When LaYCo10 (Pmmm) is calculated with r²SCAN, the density of states at the Fermi energy is 0.67 per eV per atom.
When Zr4NiSn (P4/mcc) is calculated with r²SCAN, the Js is 0.009 T and the degree of spin polarisation at the Fermi energy is 0.0 %.
We ran r²SCAN on RbLuO2 (P6_3/mmc) and found that its distance between the nearest lutetium and oxygen atoms is 2.26 Å and its distance between the nearest rubidium and oxygen atoms is 2.88 Å.
When Ag2Ni3F8 (C2/m) is calculated with r2SCAN+U, the energy above the ground-state hull is 44 meV per atom and the crystallographic density Dx is 5.11 g/cc.
We ran r2SCAN+U+rVV10 on Rb2WBr4Cl2 (C2/m) and found that its electron band mass is 4.70 m₀.
We ran r²SCAN on DyMoO4F (P2_1/c) and found that its elastic tensor component C46 is 4.7 GPa.
When BaIrO5 (P-1) is calculated with r²SCAN, the Ba-site Vzz is 4.43 ×10²¹ V/m², the ηQ(Ba) is 0.84, the magnitude of CQ(Ba) is 25.3 MHz and the highest ν_NQR(Ba) is 14.1 MHz.
When MgHgSi2As4 (I-4) is calculated with r²SCAN, the elastic tensor component C11 is 102 GPa, the elastic tensor component C12 is 49.6 GPa, the elastic tensor component C13 is 53.6 GPa, the elastic tensor component C33 is 86.4 GPa, the elastic tensor component C44 is 45.9 GPa and the elastic tensor component C66 is 42.2 GPa.
When La2Ir3Sn (R-3m) is calculated with r²SCAN, the Sn 5s electron count per atom (filled states) is 1.2, the Sn 5s-band center vs. EF (occupied states) is -8.61 eV, the Sn 5p electron count per atom (filled states) is 2.7 and the Sn 5p-band center vs. EF (occupied states) is -3.80 eV.
When Si2H6Se (P4_32_12) is calculated with r2SCAN+rVV10 shifted to the HSE06 gap, the ordinary index no at 589 nm (E ⊥ c) is 1.87 and the refractive index n in the crystallographic c direction at λ = 589 nm is 1.94.
When ScMgIrPd (P4mm) is calculated with r²SCAN, the bare Drude plasma energy is 3.16 eV, the unscreened plasma energy (minimum over polarisation directions) is 2.91 eV, the energy of the lowest plasmon mode is 13.17 eV, the −ε1/ε2 at 633 nm is 0.69, the αs (opaque sample) is 36 % and the luminous transmittance of a 10 nm thick film is 34 %.
When Hf2Zr2Ti3 (C2/m) is calculated with r²SCAN, the Hf-site Vzz is 10.0 ×10²¹ V/m², the ηQ(Hf) is 0.31, the magnitude of CQ(Hf) is 818 MHz, the highest ν_NQR(Hf) is 174 MHz, the Zr-site Vzz is 4.35 ×10²¹ V/m² and the ηQ(Zr) is 0.53.
We ran r²SCAN on YNi4Cu (Cmmm) and found that its dNN(Ni–Ni) is 2.40 Å, its distance between the nearest nickel and copper atoms is 2.44 Å and its distance between the nearest yttrium and nickel atoms is 2.77 Å.
When Rb2LaYTe4 (P2/m) is calculated with r2SCAN+rVV10, the formation energy is -1.7 eV per atom.
We ran r²SCAN on Pd5Cu2Bi (I4/mmm) and found that its absorption cross section per unit volume of a small sphere in water from 400 to 700 nm is 17 μm²/μm³ and its absorption cross section per unit volume of a small sphere in water from 700 to 1350 nm is 4.0 μm²/μm³.
We ran r2SCAN+rVV10 on RbIn2AcI6 (R3) and found that its calculated Eg^dir (with SOC) is 2.85 eV.